DFT results

DFT-r2SCAN gives Pt₅AuZn₂ in No. 55 a formation enthalpy of -0.3 eV per atom.

DFT-r2SCAN predicts that Eu₂Nb₂O₇ in No. 12 has a formation enthalpy of -3.1 eV per atom.

r2SCAN+U predicts that RaW(PO₄)₂ in No. 12 has a formation enthalpy of -2.7 eV per atom.

DFT-r2SCAN gives NaPt₂S₃ in No. 186 a formation enthalpy of -0.7 eV per atom.